Calculated properties

Task: estimate the r2SCAN result for the barium-barium pair (BaHf–BaHf) in baddeleyite-type hafnium dioxide (remark: the host may rearrange around Ba_Hf(0)).
Answer: complex binding energy for Ba_Hf (q = 0) + Ba_Hf (q = 0) -> (Ba_Hf-Ba_Hf) (q = 0) (energy cost of separating the pair) 1.88 eV

Task: estimate the r2SCAN+rVV10 result for HfNb2Te6 (space group C2/m).
Answer: magnitude of the Nb spin magnetic moment with spin-orbit coupling 0.44 μ_B

Q: What does r2SCAN give for the (110) surface of AgSnO(PO4) (space group C2/c) (ending in Ag over O and OP, from the bulk band edges)?
A: The CBM depth below vacuum is 4.07 eV.

Task: estimate the HSE06 result for Ni on Ge's site in Ca4GeN4 (space group P21/c).
Answer: (−2/−1) double acceptor level above the valence band 2.20 eV and (−2/−1) double acceptor level below the conduction band 0.25 eV

Q: What does r2SCAN give for the neutral carbon vacancy (VC) in Zr4Ta2C5 (space group C2/m) (site 4h at 0 0.16 0.5, C-rich)?
A: The unrelaxed E_form is 2.39 eV and the change in net magnetic moment is 0.0 μ_B.

Q: What does r2SCAN+rVV10 give for the (001) facet of CsAuTe (space group Pmma) (terminated by CsTe over 2 Au)?
A: The outward relaxation of surface Te atoms relative to the slab center is 0.02 angstrom and the outward relaxation of surface Cs atoms relative to the slab center is 0.02 angstrom.

Task: estimate the HSE06 result for the platinum-carbon pair (Pt_Si–C_i) in diamond cubic elemental silicon (remark: Pt_Si–C_i(0) can rearrange into a lower defect; the host may rearrange around Pt_Si–C_i(0); Pt_Si–C_i can rearrange into a lower defect).
Answer: (0/+1) donor level above the valence band 0.22 eV, (0/+1) donor level below the conduction band 0.92 eV, (−1/0) acceptor level above the valence band 0.62 eV and (−1/0) acceptor level below the conduction band 0.53 eV

Task: estimate the HSE06 result for the (001) facet of MgSi2B12 (space group Pnma) (terminated by MgB6 over Si, from the bulk band edges).
Answer: ionization potential (IP) 5.62 eV